Simulation summary

Sc2GaAl2Sb5 (scandium gallium aluminum antimonide) [Cm], 50% unlike-species pairs, Cm ordering by LAK (remark: doubtful: it includes the strain energy of another functional's geometry) → relative energy E_rel (reference: Imm2 ordering) 2.395 meV/atom
CdCl2-type cobalt chloride by HSE06 hybrid DFT → maximum local spin moment 2.689 Bohr magnetons; vs experiment: ordered moment 3.1 μB (rhombohedral, for Co, neutron diffraction)
Li2NbBiO6 (lithium niobium bismuth oxide) [R3] by DFT-LDA → E_form -2.15 eV per atom
Dy3Os6Ni2B6 [Fmmm] by DFT (PBE) → E_form -0.38 eV per atom
LiInOTe [Pmm2], (001) biaxial strain, ε = -2.25% by DFT (PBE) (remark: doubtful) → shortest O–X distance (X in the first shell) 2.144 Å, distance from O to its farthest first-shell neighbor 2.152 Å
Ti2TaWCo8 [R3m] by SevenNet-0 (machine-learned potential) → E_form -0.26 eV per atom
NbCoP (niobium cobalt phosphide) [Pnma] by DFT (PBE) → length of lattice vector a 6.142 Å, b-axis lattice constant 3.607 Å, c-axis lattice parameter 6.975 Å
MgZn4S4Se [R3m], (10-10) biaxial strain, ε = +1.5% by PBEsol+D3 → effective mass of electrons 0.17 m_0
TaSiC2 [P6_3mc], at the lattice parameters of TiSiC2 by LAK → density of states N(E) averaged over approximately EF ± 0.2 eV 0.274 states/eV per atom
CoVP2O8 [P2_1/m] by r2SCAN meta-GGA → total magnetic moment per atom 0.17 μ_B/atom
WMoS4 (tungsten molybdenum sulfide) [R3m], (0001) in-plane biaxial strain of +3%, no out-of-plane cell relaxation by DFT-LDA → hole eff. mass (directional harmonic avg.) 0.586 m_0
HfVO4 (hafnium vanadium oxide) [Pc] by PET-OMat-S (machine-learned potential) → Voigt–Reuss–Hill shear modulus 92.35 GPa, aggregate Young's modulus Y (VRH) 240.4 GPa, isotropic Poisson ratio (VRH) 0.302, isotropic aggregate VP 6.612 km s⁻¹, transverse wave speed cT in a polycrystalline solid 3.523 km s⁻¹, θD from the mean sound velocity 528.3 K
PbRuO4 (lead ruthenium oxide) [Cmmm] by DFT (PBE) → total magnetic moment per atom 0.00 μ_B/atom
MgZn3S4 (magnesium zinc sulfide) [P-43m], (111) biaxial strain, ε = -1% by DFT (PBE) → mean atomic volume 20.6 Å^3/atom
Al2O2Se [I4/mmm] by DFT (PBEsol) (remark: without LO-TO splitting) → highest optical phonon frequency at Γ 720 1/cm
InGaAs2 (indium gallium arsenide) [P3m1] by GFN1-xTB (tight binding) → mean atomic volume 25.2 Å^3/atom
Nb3VC2N2 [Cm], +2% uniaxial strain along [001] by PET-OMat-S (machine-learned potential) → mean atomic volume 10.9 Å^3/atom
WSeTe [Pm], (001) in-plane biaxial strain of +2%, no out-of-plane cell relaxation by PBE+D3(BJ) → calculated E_gap 0.00 eV
NbTi3O8 [Pmm2], +2.4% biaxial strain in the (010) plane, other dimensions held by DFT (PBE) → E(ε) − E(0) 16.09 meV/atom, mean biaxial stress (tension positive) 5.987 GPa
hexagonal Na3Bi [P63/mmc] by PET-OMat-S (machine-learned potential) → mean atomic volume 31.9 Å^3/atom
zinc-blende GaN [F-43m], +2.25% uniaxial strain along [001], other dimensions held by PBE0@PBE → calculated lowest direct band-gap energy E_dir 3.176 eV; vs experiment: unstrained GaN (cubic, F-43m): band gap 3.23 eV (300 K)
Te [Cmmm] by PBE+D3(BJ) → calculated E_gap 0.00 eV; vs experiment: Te (trigonal): band gap 0.33 eV (300 K, direct)
ZnSnPSb [Pmm2] by DFT (PBE) → density of states N(E) averaged over approximately EF ± 0.2 eV 0.085 states/eV per atom
TeO2 [P212121] by DFT (PBEsol) (remark: doubtful) → average distance from each atom to its closest neighbor 1.901 Å
In3PAsSb [Cm] by PET-MAD-S 1.6+D3(BJ) (machine-learned potential) → bulk elastic modulus 56 GPa
LiBiO3 (lithium bismuthate) [R-3c] by DFT (PBE) → length of lattice vector a 5.456 Å, c-axis lattice parameter 14.46 Å, volumetric mass density 7.052 g cm⁻³, average distance from each atom to its closest neighbor 1.969 Å
LaYAl2O6 (lanthanum yttrium aluminum oxide) [I-42m], (001) biaxial strain, ε = -0.8% by DFT (PBEsol) → mean atomic volume 10.3 Å^3/atom
Pb6ZnSe7 (lead zinc selenide) [R-3m], +2.4% [0001] uniaxial strain by DFT (PBEsol) → E(ε) − E(0) 2.266 meV/atom, σ_uniaxial (tensile > 0) 1.159 GPa
NaSbF6 [Fm-3m] by DFT (PBE) (remark: doubtful) → hole eff. mass (directional harmonic avg.) 5.297 m_0
Hf6AlSiC4 [P-6m2] by PET-MAD-S 1.6 (machine-learned potential) → minimum optical phonon frequency ω_min at the Γ point (imaginary modes negative) 44.72 1/cm
Zr2N2S [P63/mmc] by r2SCAN meta-GGA → minimum optical phonon frequency ω_min at the Γ point (imaginary modes negative) 71.21 1/cm, one-third of the trace of the high-frequency dielectric tensor 8.586, long-wavelength refractive index n∞ averaged over polarisation directions 2.930
SnGeSi2O8 [C2], -2% biaxial strain in the (010) plane by r2SCAN meta-GGA → distance from Si to its farthest first-shell neighbor 1.627 Å, lattice strain Δd/d0 of the (010) planes 0.905 %